Mg<sub>3</sub>In (space group #194), cell parameters taken from Ti<sub>3</sub>In by r²SCAN -> average nearest-neighbor distance 2.929 Å, ⟨d⟩ from the Mg site to its 12 NNs 2.940 Å